Calculated properties

- Si-I, antimony substitutional complexed with a nitrogen interstitial (Sb_{Si}–N_{i}), charge +1, spin 1/2, about Cs symmetry, nucleus: Sb with 4 Si at 2.57 to 2.67 Å, part of the defect, 3.32 Å from the atom with the most spin: HSE (remark: sensitive to the k-mesh) quadrupole coupling eQVzz/h of ¹²¹Sb -129 MHz, field-gradient asymmetry η 0.16, net spin on the atom (in its Voronoi cell) 0.045 electrons, net s spin on the atom (in its PAW sphere) 0.016 electrons, net p spin on the atom (in its PAW sphere) -0.007 electrons, net d spin on the atom (in its PAW sphere) 0.013 electrons